DFT results

scandium ruthenium phosphide ScRu6P4 (P-6m2), (20-21) surface plane, top layer P, then Ru and, on the other side, top layer P, then 2 P by r2SCAN -> mean surface energy γ 2.01 J/m^2, mean surface stress (f_xx + f_yy)/2 (tension positive) 2.4 N/m
rhombohedral LaAlO3 (R-3c), N on O's site next to a vacancy of La by r2SCAN -> binding energy E_b for (N_O–v_La)^+ from N_O^3+ + v_La^2- (positive = bound) 3.41 eV, binding energy E_b for (N_O–v_La)^3- from N_O^0 + v_La^3- (positive = bound) 0.24 eV, binding energy E_b for (N_O–v_La)^4- from N_O^- + v_La^3- (positive = bound) -0.50 eV
SrCu2GeSe4 (Ama2), missing Cu atom (v_Cu) by HSE06 -> charge-state transition level (0/-) referenced to the VBM 0.09 eV, charge-state transition level (0/-) under the CBM 1.61 eV
CdGeAs0.208P1.792 (I-42d), random-alloy phase by HSE06 -> calculated E_gap 1.60 eV
Gd0.25Y0.75VO3 (Pnma), random alloy by r2SCAN+U -> average Gd–O bond length 2.45 Å, average Y–O bond length 2.43 Å
orthorhombic CaTiO3 (Pnma), Er on Ca's site, in the growth that favours it most by r2SCAN with HSE06 band edges (remark: further charges may be stable; By its imaginary polar vibration the perfect crystal would distort at 0 K, and these numbers are for the undistorted form) -> formation energy E_f of the defect with charge +1 for a Fermi level at the top of the valence band -3.83 eV, formation energy E_f of the defect with charge 0 for a Fermi level at the top of the valence band 0.09 eV
4H-SiC, O-S pair (O_C–S_C) by r2SCAN (remark: O_C–S_C(+4) may not be converged) -> energy of the lowest-lying structure found with net charge +4 and pair distance 4.35 Å, referenced to the closest pair -0.50 eV, energy of the lowest-lying structure found with net charge +4 and pair distance 4.36 Å, referenced to the closest pair -0.48 eV
Sr2(CN2)Cl2 (C2/m), N on the Cl site (N_Cl) by DD-RSH-CAM -> charge-state transition level (2+/+) referenced to the VBM 0.98 eV, charge-state transition level (2+/+) under the CBM 6.14 eV, charge-state transition level (+/0) referenced to the VBM 2.03 eV, charge-state transition level (+/0) under the CBM 5.09 eV, charge-state transition level (0/-) referenced to the VBM 4.19 eV, charge-state transition level (0/-) under the CBM 2.93 eV
magnesium niobium nitride Mg2NbN3 (C2/c), Al-for-Mg substitution (Al_Mg), optimal growth conditions for forming the defect by r2SCAN with HSE06 band edges (remark: further charges may be stable) -> formation energy E_f of the defect with charge +1 for a Fermi level at the top of the valence band -0.92 eV, formation energy E_f of the defect with charge 0 for a Fermi level at the top of the valence band 1.37 eV
ytterbium ruthenium oxide Yb2Ru2O7 (Fd-3m), (100) surface plane, top layer a half-occupied layer of Yb2Ru2, then O by r2SCAN -> isotropic surface stress f (tensile positive) -1.4 N/m
Ca2PtRhO6 (C2/m), (001) surface, ending in CaO over O, from the bulk band edges by r2SCAN -> ionisation energy 3.62 eV
zinc gold fluoride ZnAu2F8 (P2_1/c), S-for-F substitution (S_F), Wyck. 4e, frac. coords 0.44 0.7 0.28, defect's lowest-energy growth limit by r2SCAN with HSE06 band edges -> formation energy E_f of the defect with charge +2 for a Fermi level at the top of the valence band 3.23 eV, formation energy E_f of the defect with charge +1 for a Fermi level at the top of the valence band 3.42 eV, formation energy E_f of the defect with charge 0 for a Fermi level at the top of the valence band 5.10 eV, formation energy E_f of the defect with charge -1 for a Fermi level at the top of the valence band 8.37 eV
alpha-FeSO4(112) surface, top layer O, then O by r2SCAN+U -> unoccupied surface-state depth (E_c − E_ss) 0.31 eV, isotropic surface stress f (tensile positive) 0.8 N/m
yttrium copper oxide YCu2O4 (C2/c), (111) surface plane, top layer Cu, then O, from the bulk band edges by r2SCAN -> CBM depth below vacuum 4.43 eV
NaDySe2 (R-3m), Br on Se's site, in the growth that favours it most by r2SCAN+rVV10 with HSE06 band edges -> formation energy for E_F in the middle of the band gap -0.44 eV
copper indium tungsten oxide CuInW2O8 (C2/c), W on the In site (W_In) by r2SCAN with HSE06 band edges (remark: further charges may be stable) -> no. of unpaired electrons for defect charge +3 0.00, no. of unpaired electrons for defect charge +2 1, no. of unpaired electrons for defect charge +1 2, no. of unpaired electrons for defect charge 0 3
InGa3As4 (P-43m), In vacancy by r2SCAN+rVV10 with HSE06 band edges (remark: further charges may be stable) -> emission FWHM at room temperature for electron capture in charge state -1 0.24 eV
Ba(OH)I (Pnma), Sm on Ba's site by HSE06 (remark: 4f levels left out) -> charge-state transition level (+/-) referenced to the VBM 4.23 eV, charge-state transition level (+/-) under the CBM 1.04 eV
beta-ZnP2 (P2_1/c), S-for-P substitution (S_P), Wyck. 4e, frac. coords 0.38 0.57 0.72, defect's lowest-energy growth limit by r2SCAN with HSE06 band edges -> formation energy for E_F in the middle of the band gap 1.68 eV
Na2LuMoO4(PO4) (Ibca), Zr-for-Lu substitution (Zr_Lu) by r2SCAN with HSE06 band edges (remark: further charges may be stable) -> charge-state transition level (+/0) referenced to the VBM 3.84 eV, charge-state transition level (+/0) under the CBM 1.87 eV
tetragonal YC2(001) surface (I4/mmm), top layer C, then Y by r2SCAN -> specific surface energy 1.16 J/m^2
GaAlN2 (Pmc21), Mg on Al's site, in the growth that favours it most by r2SCAN with HSE06 band edges (remark: further charges may be stable) -> formation energy for E_F in the middle of the band gap 0.79 eV
chalcopyrite CuGaSe2 by r2SCAN -> E_above_hull 0.0 meV per atom, cohesion energy 3.52 eV per atom, mass density 5.54 g cm⁻³ [expt.: cohesive energy 3.456 eV per atom (mass spectrometry), density 5.56 g/cm³ (chalcopyrite)]
LaPdBi (F-43m), Te on Bi's site, in the growth that favours it most by r2SCAN+rVV10 with HSE06 band edges -> formation energy for E_F in the middle of the band gap 0.36 eV